Within DFT (LDA), Hg2SnSiAs4 (I-4) is found to have a V/N of 25.3 A^3/atom.

Rb2HfCl4Br2 (I4/mmm) was studied in DFT-r2SCAN, where its static dielectric constant κ equals 8.0.